Computed values

At the TASK level, NiRuSb2Ti2 (110) in I-42d, #122 (4.2 Å film) shows an electron affinity of 3.4 eV. At the r2SCAN meta-GGA level, CaMg2S3 (010) in Immm, #71 (13.5 Å film) shows an electron affinity of 1.7 eV. According to TM, Ge5Sn (110) in Cmc21, #36 (12.3 Å film, hydrogen-capped) has an electron affinity of 3.6 eV. According to r2SCAN meta-GGA, AlAs2B2P (100) in Imm2, #44 (3.5 Å film) has an electron affinity of 4.0 eV. At the HSE06 hybrid DFT level, ordered In0.5Al0.5Te (11-20) in R3m, #160 (10.1 Å film) (remark: doubtful: this k-mesh is coarse for a metal) shows an electron affinity of 4.3 eV. At the HSE06 hybrid DFT level, a (100)-oriented slab of AsCuSe2 (about 8 Å thick (on the ordered crystal's own axes), with Bi for the outermost As) shows an electron affinity of 3.9 eV. At the r2SCAN meta-GGA level, a (110)-oriented surface of SrGeF6 (strontium hexafluorogermanate) in Fm-3m, #225 (8.9 Å film) shows an electron affinity of 2.6 eV. According to HSE12+SOC, the (11-20) surface of KIrS2 in P-3m1 (14.7 Å film) has an electron affinity of 2.2 eV.